First-principles data

[r2SCAN-L] tetragonal Ti-Mn-Rh compound Ti4Mn3Rh [P4/mmm, no. 123]: reflectance at 589 nm = 59.02 %, n(589 nm) = 4.680, optical constant k at λ = 589 nm = 3.663, n(193 nm) = 0.750, optical constant k at λ = 193 nm = 2.376